Simulation summary

When the (001) surface of CuIn4 [P4/nbm] (11.5 Å film) is calculated with DFT (PBEsol), the E_vac − EF is 3.91 eV. We ran rev-vdW-DF2 on a two-dimensional (2D) nanosheet of 1T-CrTe2 [P-3m1] (3L) and found that its E_vac − EF is 5.31 eV. When a sheet of Zr2NbSe6 is calculated with MS0, the E_vac − EF is 5.13 eV. We ran hybrid DFT (HSE06) on a (101) thin film of Au2SiTe4 (approximately 10 Å thick, indexed in the ordered unit cell, with S on the outermost Te sites) and found that its E_vac − EF is 5.58 eV.